DFT results

Q: What does r²SCAN+SOC give for monoclinic ordered Hf0.5Zr0.5V2 in Cm, No. 8 (on the lattice of ZrTaV4)?
A: The D(E) averaged from about 0.4 eV below to about 0.4 eV above EF is 1.614 states/eV per atom.

Q: What does r2SCAN give for monoclinic Sc3CoRh2Pt6 in C2/m, No. 12 (-3.6% biaxial strain in the (001) plane)?
A: The D(E) averaged from about 0.4 eV below to about 0.4 eV above EF is 0.620 states/eV per atom, the spin polarisation near the Fermi level is -10.80 %, the largest local magnetic moment (spin contribution) is 2.017 Bohr magnetons and the avg. in-plane stress (+ = tension) is -18.66 GPa.

Task: estimate the LDA result for tetragonal Pd2AuMg in P42/mmc, No. 131 (+1.5% uniaxial strain along [110]).
Answer: D(E) averaged from about 0.4 eV below to about 0.4 eV above EF 0.312 states/eV per atom

Task: estimate the vdW-DF-C09 result for tetragonal Co3AuN in P-4m2, No. 115 (remark: not the ground state).
Answer: D(E) averaged from about 0.4 eV below to about 0.4 eV above EF 1.619 states/eV per atom and largest local magnetic moment (spin contribution) 1.150 Bohr magnetons

Task: estimate the HSE06 result for tetragonal Ag2PdAuSn2 in P4/nmm, No. 129 (on the lattice of Cu2PdAuSn2).
Answer: D(E) averaged from about 0.4 eV below to about 0.4 eV above EF 0.259 states/eV per atom

Q: What does HSE06 give for rhombohedral Fe3Se3S in R-3m, No. 166?
A: The D(E) averaged from about 0.4 eV below to about 0.4 eV above EF is 0.245 states/eV per atom, the spin polarisation near the Fermi level is 97.47 % and the largest local magnetic moment (spin contribution) is 3.919 Bohr magnetons.

Task: estimate the PBEsol result for orthorhombic La3Cu in Pnma, No. 62 (+1.5% biaxial strain in the (001) plane, other dimensions held).
Answer: D(E) averaged from about 0.4 eV below to about 0.4 eV above EF 1.335 states/eV per atom, E_strain 3.539 meV/atom and avg. in-plane stress (+ = tension) 1.227 GPa

Q: What does r²SCAN+rVV10 give for trigonal MoZrSeTe3 in P3m1, No. 156?
A: The D(E) averaged from about 0.4 eV below to about 0.4 eV above EF is 0.287 states/eV per atom.

Q: What does r2SCAN give for rhombohedral Mg2Sn5S5Se2 in R3m, No. 160 (-2.4% biaxial strain in the (10-10) plane)?
A: The D(E) averaged from about 0.4 eV below to about 0.4 eV above EF is 0.052 states/eV per atom, the E_strain is 8.832 meV/atom and the avg. in-plane stress (+ = tension) is -2.578 GPa.

Q: What does r2SCAN give for tetragonal CaAg2CuF8 in I-4, No. 82 (on the lattice of BaAg2CuF8)?
A: The D(E) averaged from about 0.4 eV below to about 0.4 eV above EF is 0.347 states/eV per atom, the spin polarisation near the Fermi level is 27.68 % and the largest local magnetic moment (spin contribution) is 0.281 Bohr magnetons.

Q: What does PBEsol give for tetragonal ordered SrMg0.25Zn0.75 in I4/mmm, No. 139?
A: The D(E) averaged from about 0.4 eV below to about 0.4 eV above EF is 0.747 states/eV per atom and the energy relative to the P4/mmm ordering is -4.209 meV/atom.

Task: estimate the vdW-DF-cx result for trigonal Ba3Nb2TiO9 in P-3m1, No. 164 (at 20 GPa).
Answer: D(E) averaged from about 0.4 eV below to about 0.4 eV above EF 0.203 states/eV per atom

Q: What does LDA give for Sn3Pb6Si5 in R3m?
A: The D(E) averaged from about 0.4 eV below to about 0.4 eV above EF is 0.241 states/eV per atom.

Task: estimate the PBEsol result for orthorhombic Pt3Ni4 in Immm, No. 71 (spins alternating (110) planes).
Answer: D(E) averaged from about 0.4 eV below to about 0.4 eV above EF 1.887 states/eV per atom, largest local magnetic moment (spin contribution) 0.000 Bohr magnetons and relative energy E_rel (FM-initialized state taken as zero) 32.35 meV per Ni atom

Q: What does BEEF-vdW give for TaNb2Ni2Al7 in Cm (+1.5% uniaxial strain along [010])?
A: The D(E) averaged from about 0.4 eV below to about 0.4 eV above EF is 0.634 states/eV per atom, the E_strain is 2.434 meV/atom and the uniaxial normal stress (compression negative) is 3.511 GPa.

Q: What does PBEsol give for monoclinic Ta4MoRuC2N4 in Cm, No. 8 (+1.5% biaxial strain in the (001) plane, other dimensions held)?
A: The D(E) averaged from about 0.4 eV below to about 0.4 eV above EF is 0.446 states/eV per atom, the E_strain is 9.380 meV/atom and the avg. in-plane stress (+ = tension) is 8.811 GPa.

Task: estimate the r2SCAN result for tetragonal Y2CoGa8 in P4/mmm, No. 123.
Answer: D(E) averaged from about 0.4 eV below to about 0.4 eV above EF 0.324 states/eV per atom

Q: What does TM give for orthorhombic ZrTaVMoS8 in Pmm2, No. 25?
A: The D(E) averaged from about 0.4 eV below to about 0.4 eV above EF is 0.444 states/eV per atom, the spin polarisation near the Fermi level is 27.40 % and the largest local magnetic moment (spin contribution) is 0.885 Bohr magnetons.

Task: estimate the SCAN result for trigonal Al3B5N5As3 in P3m1, No. 156.
Answer: D(E) averaged from about 0.4 eV below to about 0.4 eV above EF 0.272 states/eV per atom

Q: What does LDA give for orthorhombic ZrPdSb in Pnma, No. 62?
A: The D(E) averaged from about 0.4 eV below to about 0.4 eV above EF is 0.501 states/eV per atom.

Task: estimate the PBEsol result for La3O8 in P-62m.
Answer: D(E) averaged from about 0.4 eV below to about 0.4 eV above EF 1.397 states/eV per atom, second-order elastic constant C11 95.68 GPa, second-order elastic constant C12 95.19 GPa, second-order elastic constant C13 9.44 GPa, second-order elastic constant C33 208.6 GPa and second-order elastic constant C44 1.21 GPa

Q: What does PBEsol give for tetragonal BaSrZrTaO6 in P42/mmc, No. 131?
A: The D(E) averaged from about 0.4 eV below to about 0.4 eV above EF is 0.188 states/eV per atom, the frequency of the highest optical mode at Γ in the computed cell is 793.5 cm⁻¹ and the energy relative to the F-43m ordering is -2.044 meV/atom.

Q: What does r²SCAN+SOC give for Sn2GeTeSe3 in P1 (P1 order with 46% unlike pairs)?
A: The D(E) averaged from about 0.4 eV below to about 0.4 eV above EF is 0.327 states/eV per atom.

Q: What does r²SCAN+D4 give for Cu4Sb6N12O in I-43m?
A: The D(E) averaged from about 0.4 eV below to about 0.4 eV above EF is 0.659 states/eV per atom.

Q: What does PBEsol give for trigonal ordered Sn0.5Ge0.5C5 in P3m1, No. 156?
A: The D(E) averaged from about 0.4 eV below to about 0.4 eV above EF is 0.135 states/eV per atom.

Q: What does GAM give for cubic Co4CuSe8 in F-43m, No. 216 (+0.5% biaxial strain in the (111) plane)?
A: The D(E) averaged from about 0.4 eV below to about 0.4 eV above EF is 0.717 states/eV per atom, the E_strain is 0.155 meV/atom and the avg. in-plane stress (+ = tension) is 0.361 GPa.

Q: What does MS-B86bl give for orthorhombic NbPdSi in Pnma, No. 62 (-1.2% biaxial strain in the (010) plane) (remark: doubtful: the average over energy may be far from the value at the Fermi level itself, and can even change the other way)?
A: The D(E) averaged from about 0.4 eV below to about 0.4 eV above EF is 0.547 states/eV per atom.

Q: What does r2SCAN give for MnAgCu2 in R-3m (at 5 GPa)?
A: The D(E) averaged from about 0.4 eV below to about 0.4 eV above EF is 0.322 states/eV per atom and the largest local magnetic moment (spin contribution) is 4.043 Bohr magnetons.

Task: estimate the r²SCAN+rVV10 result for PbAs in C2/m (-4.5% uniaxial strain along [001]).
Answer: D(E) averaged from about 0.4 eV below to about 0.4 eV above EF 0.177 states/eV per atom and uniaxial normal stress (compression negative) -3.181 GPa

Task: estimate the TM result for orthorhombic Co6HfTaTiSi6 in Fmm2, No. 42.
Answer: D(E) averaged from about 0.4 eV below to about 0.4 eV above EF 0.526 states/eV per atom

Task: estimate the HSE12 result for triclinic TaV3Co4Ge4 in P-1, No. 2.
Answer: D(E) averaged from about 0.4 eV below to about 0.4 eV above EF 0.235 states/eV per atom

Q: What does HISS give for monoclinic Mo4Ru6CoNi in Cm, No. 8?
A: The D(E) averaged from about 0.4 eV below to about 0.4 eV above EF is 0.679 states/eV per atom.